Task: estimate the r²SCAN+rVV10 with spin–orbit coupling result for substitutional rhenium on the tungsten sublattice of a suspended 2H-WSe2 monolayer at 2% compressive biaxial strain (remark: such values missed their lab check).
Answer: (+/0) defect level above the top of the valence band 0.83 eV, (+/0) defect level below the bottom of the conduction band 0.59 eV, (+1/0) charge transition level relative to the vacuum level -4.19 eV, (0/−) defect level above the top of the valence band 1.52 eV, (0/−) defect level below the bottom of the conduction band -0.10 eV and (0/-1) charge transition level relative to the vacuum level -3.51 eV

Task: estimate the dielectric-dependent range-separated hybrid r²SCAN result for the Ti adatom on the S side of free-standing monolayer Janus 2H-WSSe (remark: such values missed their lab check).
Answer: (2+/+) defect level above the top of the valence band 0.56 eV, (2+/+) defect level below the bottom of the conduction band 2.21 eV, (+2/+1) charge transition level relative to the vacuum level -5.56 eV, (+/0) defect level above the top of the valence band 1.27 eV, (+/0) defect level below the bottom of the conduction band 1.49 eV and (+1/0) charge transition level relative to the vacuum level -4.84 eV

Q: What does HSE06 give for the Co_Zn defect in GaInZnO4 [R3m] (remark: less sure for a partly filled d or f shell; the host's gap may be too narrow; this method missed its lab check)?
A: The (+/0) defect level above the top of the valence band is 1.62 eV and the (+/0) defect level below the bottom of the conduction band is 1.42 eV.

Q: What does r²SCAN give for the Si_Zr defect in m-ZrO2 (most stable configuration of each charge state) (remark: not checked against measurements)?
A: The (0/−) defect level above the top of the valence band is 3.91 eV, the pressure derivative of the (0/-1) level position above the valence-band maximum is 13 meV/GPa and the pressure derivative of the (0/-1) level depth below the conduction-band minimum is -12 meV/GPa.

Task: estimate the dielectric-dependent range-separated hybrid r²SCAN result for an adatom of Ru on free-standing monolayer 2H-MoTe2 (remark: the same atoms are lower as another defect; such values missed their lab check).
Answer: (+/0) defect level above the top of the valence band 0.60 eV, (+/0) defect level below the bottom of the conduction band 1.30 eV, (+1/0) charge transition level relative to the vacuum level -4.80 eV, (0/−) defect level above the top of the valence band 1.50 eV, (0/−) defect level below the bottom of the conduction band 0.41 eV and (0/-1) charge transition level relative to the vacuum level -3.90 eV

Q: What does DD-r²SCAN give for the Ir_i defect in alpha-quartz SiO2 [P3221] (spin magnetic moments of 0 and 1 μB in charge states -1 and -2, respectively, metastable in charge state -2)?
A: The (−/2−) defect level above the top of the valence band is 9.60 eV and the (−/2−) defect level below the bottom of the conduction band is 0.98 eV.

Task: estimate the r²SCAN result for the Cu_Al defect in rhombohedral AlLaO3 (most stable configuration of each charge state) (remark: not checked against measurements).
Answer: (0/−) defect level above the top of the valence band 1.74 eV

Q: What does HSE06 give for the Ti_i defect in zinc blende InSb (remark: an unsure finite-size correction; a lower state may be missing; spin-orbit coupling matters here, and is left out; less sure for a partly filled d or f shell; a charge may not be stable; this method missed its lab check)?
A: The (2+/+) defect level above the top of the valence band is 0.27 eV and the (2+/+) defect level below the bottom of the conduction band is 0.09 eV.

Task: estimate the DD-r²SCAN result for the V_Zr defect in ordered Hf0.5Zr0.5O2 [Pc] (spin magnetic moments of 0 and 1 μB in charge states -2 and -3, respectively, metastable in charge state -3) (remark: one charge is never the lowest (negative U)).
Answer: (2−/3−) defect level above the top of the valence band 2.27 eV and (2−/3−) defect level below the bottom of the conduction band 4.06 eV

Task: estimate the DD-RSH-CAM result for the Fe_i defect in c-BAs (remark: a lower state may be missing; less sure for a partly filled d or f shell; this method missed its lab check).
Answer: (+/0) defect level above the top of the valence band 1.19 eV and (+/0) defect level below the bottom of the conduction band 0.60 eV

Q: What does r²SCAN+rVV10 give for Ga substituting for S in free-standing monolayer 2H-MoS2 (remark: such values missed their lab check)?
A: The (+/0) defect level above the top of the valence band is 0.46 eV, the (+/0) defect level below the bottom of the conduction band is 1.31 eV, the (+1/0) charge transition level relative to the vacuum level is -5.70 eV, the (0/−) defect level above the top of the valence band is 1.43 eV, the (0/−) defect level below the bottom of the conduction band is 0.34 eV and the (0/-1) charge transition level relative to the vacuum level is -4.73 eV.

Task: estimate the r²SCAN+rVV10 with HSE06 band edges result for Ni on Al's site in AlSb [F-43m] (remark: spin-orbit coupling matters here, and is left out; less sure for a partly filled d or f shell; this method missed its lab check).
Answer: (0/−) defect level above the top of the valence band 0.59 eV, (0/−) defect level below the bottom of the conduction band 1.17 eV, (−/2−) defect level above the top of the valence band 1.36 eV and (−/2−) defect level below the bottom of the conduction band 0.39 eV

Task: estimate the HSE06 result for interstitial P in α-Ga2O3 [R-3c] (remark: a lower state may be missing; the host's gap may be too narrow; this method missed its lab check).
Answer: (3+/+) defect level above the top of the valence band 3.96 eV and (3+/+) defect level below the bottom of the conduction band 0.68 eV

Task: estimate the r²SCAN result for the Au_i defect in 4H-SiC (spin magnetic moments of 1 and 0 μB in charge states 0 and -1, respectively, metastable in charge state 0) (remark: one charge is never the lowest (negative U); this method missed its lab check).
Answer: (0/−) defect level above the top of the valence band 1.82 eV and (0/−) defect level below the bottom of the conduction band 0.79 eV

Q: What does DD-r²SCAN give for the Pd_Si defect in zinc blende Si0.5Ge0.5 (ordered alloy, ground-state structure in each charge state) (remark: the same atoms are lower as another defect; the spin is unsure; not checked against measurements)?
A: The (0/−) defect level above the top of the valence band is 0.71 eV, the pressure derivative of the (0/-1) level position above the valence-band maximum is 3 meV/GPa and the pressure derivative of the (0/-1) level depth below the conduction-band minimum is -19 meV/GPa.

Q: What does HSE06 give for P_S in free-standing monolayer 1T-HfS2 (remark: one charge is never the lowest in HSE06 (negative U); such values missed their lab check)?
A: The (+/0) defect level above the top of the valence band is 0.83 eV, the (+/0) defect level below the bottom of the conduction band is 1.36 eV, the (+1/0) charge transition level relative to the vacuum level is -6.23 eV, the (0/−) defect level above the top of the valence band is 0.80 eV, the (0/−) defect level below the bottom of the conduction band is 1.38 eV and the (0/-1) charge transition level relative to the vacuum level is -6.25 eV.

Task: estimate the r²SCAN+rVV10 with spin–orbit coupling result for interstitial Hf inside the layer in free-standing monolayer 1T-HfSe2 (remark: a shallow level, mostly set by the cell's size; depends on the cell's size; the same atoms are lower as another defect; such values missed their lab check).
Answer: (+/0) defect level above the top of the valence band 0.61 eV, (+/0) defect level below the bottom of the conduction band 0.17 eV and (+1/0) charge transition level relative to the vacuum level -5.10 eV

Q: What does HSE06 give for the Zr_Al defect in B3 AlP (remark: less sure for a partly filled d or f shell; this method missed its lab check)?
A: The (+/0) defect level above the top of the valence band is 1.83 eV and the (+/0) defect level below the bottom of the conduction band is 0.45 eV.

Q: What does r²SCAN+rVV10 on r²SCAN geometries give for one additional Ga atom in an amorphous borosilicate network with four B atoms per 15 Si atoms (averaged over the lowest-energy site in each cell) (remark: not checked against measurements; the glass is a bond-switching model; inside a band)?
A: The (3+/+) defect level above the top of the valence band is -0.09 eV.

Task: estimate the r²SCAN with HSE06 band edges result for Na on Ce's site in ceria (CeO2) [Fm-3m] (remark: r2SCAN misplaces the host's 4f levels; the host's gap may be too narrow; the carriers probably lie mostly on the host's atoms).
Answer: (+/0) defect level above the top of the valence band 0.74 eV, (+/0) defect level below the bottom of the conduction band 2.89 eV, (0/3−) defect level above the top of the valence band 1.36 eV and (0/3−) defect level below the bottom of the conduction band 2.27 eV

Q: What does HSE06 give for the Re_In defect in bixbyite In2O3 [Ia-3] (most stable configuration of each charge state) (remark: not checked against measurements)?
A: The (3+/2+) defect level above the top of the valence band is 1.54 eV.

Q: What does HSE06 give for the V_Al-H_i associate in 2H-AlN (most stable configuration of each charge state) (remark: not checked against measurements)?
A: The (−/2−) defect level above the top of the valence band is 2.30 eV, the pressure derivative of the (-1/-2) level position above the valence-band maximum is 9 meV/GPa and the pressure derivative of the (-1/-2) level depth below the conduction-band minimum is 35 meV/GPa.

Q: What does HSE06 give for the Au_Zn defect in zinc blende ZnSe (remark: spin-orbit coupling matters here, and is left out; a charge may not be stable; less sure for a partly filled d or f shell; the host's gap may be too narrow)?
A: The (+/0) defect level above the top of the valence band is 0.17 eV, the (+/0) defect level below the bottom of the conduction band is 2.25 eV, the (0/−) defect level above the top of the valence band is 0.80 eV and the (0/−) defect level below the bottom of the conduction band is 1.62 eV.
Experimentally, ZnSe (F-43m) has a defect level above the valence band of 550 meV, or 0.55 eV (for Au, acceptor) and a defect level above the valence band of 550 meV (for Au, acceptor, approximate value, unstrained ZnSe).

Q: What does DD-RSH-CAM give for the W_i defect in rhombohedral YOF (remark: a lower state may be missing; spin-orbit coupling matters here, and is left out; less sure for a partly filled d or f shell; the host's gap may be too wide; this method missed its lab check)?
A: The (2+/+) defect level above the top of the valence band is 5.83 eV, the (2+/+) defect level below the bottom of the conduction band is 2.69 eV, the (+/0) defect level above the top of the valence band is 6.93 eV and the (+/0) defect level below the bottom of the conduction band is 1.59 eV.

Q: What does r²SCAN give for the N_O-V_Al associate in theta-Al2O3 [C2/m] (most stable configuration of each charge state) (remark: not checked against measurements)?
A: The (0/2−) defect level above the top of the valence band is 1.70 eV, the pressure derivative of the (0/-2) level position above the valence-band maximum is -8 meV/GPa and the pressure derivative of the (0/-2) level depth below the conduction-band minimum is 53 meV/GPa.

Task: estimate the HSE06 result for the Fe_i defect in β-Si3N4 [P63/m] (spin magnetic moments of 2 and 3 μB in charge states 0 and -1, respectively, metastable in charge state -1).
Answer: (0/−) defect level above the top of the valence band 5.12 eV and (0/−) defect level below the bottom of the conduction band 0.65 eV

Task: estimate the DD-RSH-CAM result for the Ge_Al defect in ordered Sc0.125Al0.875N [Cm] (atomically ordered alloy, substitution at the 2a Wyckoff site, 4 neighbouring N atoms, average site–N distance 1.91 Å) (remark: this method missed its lab check).
Answer: (+/−) defect level above the top of the valence band 5.02 eV and (+/−) defect level below the bottom of the conduction band 1.00 eV

Task: estimate the r²SCAN result for Au on Mg's site in MgO [Fm-3m] (in its lowest form at each charge) (remark: not checked against measurements).
Answer: (0/−) defect level above the top of the valence band 2.75 eV, pressure derivative of the (0/-1) level position above the valence-band maximum 26 meV/GPa and pressure derivative of the (0/-1) level depth below the conduction-band minimum 35 meV/GPa

Task: estimate the HSE06 result for the Si_La-O_i associate in hexagonal La2O3 (most stable configuration of each charge state) (remark: the pair may not be bound; not checked against measurements).
Answer: (2+/+) defect level above the top of the valence band 1.08 eV, pressure derivative of the (+2/+1) level position above the valence-band maximum 8 meV/GPa and pressure derivative of the (+2/+1) level depth below the conduction-band minimum -2 meV/GPa

Q: What does r²SCAN give for the Os_i defect in diamond cubic Si [Fd-3m] (most stable configuration of each charge state)?
A: The (+/0) defect level above the top of the valence band is 0.13 eV, the pressure derivative of the (+1/0) level position above the valence-band maximum is -5 meV/GPa and the pressure derivative of the (+1/0) level depth below the conduction-band minimum is -13 meV/GPa.
In experiments on Si (Fd-3m), the defect level above the valence band is 0.3 eV (for Os, donor, interstitial (uncertain)).

Q: What does r²SCAN+rVV10 give for 1T-PtSe2 (monolayer, free-standing), defect: V_Se (remark: such values missed their lab check)?
A: The (+/0) defect level above the top of the valence band is 0.07 eV, the (+/0) defect level below the bottom of the conduction band is 1.50 eV, the (+1/0) charge transition level relative to the vacuum level is -5.88 eV, the (0/−) defect level above the top of the valence band is 1.47 eV, the (0/−) defect level below the bottom of the conduction band is 0.10 eV and the (0/-1) charge transition level relative to the vacuum level is -4.48 eV.

Q: What does HSE06 give for Zn_Sn in free-standing monolayer 1T-SnSe2 (remark: a shallow level, mostly set by the cell's size; depends on the cell's size; the same atoms are lower as another defect; such values missed their lab check)?
A: The (2+/+) defect level above the top of the valence band is 0.61 eV, the (2+/+) defect level below the bottom of the conduction band is 0.91 eV and the (+2/+1) charge transition level relative to the vacuum level is -5.97 eV.